Crystal; Symmetry; Method; VB spin splitting [meV]; α (VB spin splitting) [eV Å]; Conduction-band spin splitting Δ_c [meV]; Linear spin-splitting coefficient of the conduction band [eV Å]
orthorhombic CICl2F3; No. 64; r2SCAN with spin–orbit coupling; 0.00; 0.00; 0.00; 0.00